First-principles data

* CH4 adsorbed on fluorinated anatase TiO2(001), with 4.7 terminal F per nm², coverage 0.78 per nm², intact: r²SCAN+rVV10 (remark: the real surface's reconstruction is left out) deformation energy of the surface 0.00 eV, deformation energy of the adsorbate 0.00 eV, interaction energy of the deformed adsorbate and surface -0.17 eV, nonlocal dispersion term of the adsorption energy -0.10 eV, zero-point energy change on adsorption 0.02 eV, highest harmonic wavenumber of the adsorbate 3147 cm-1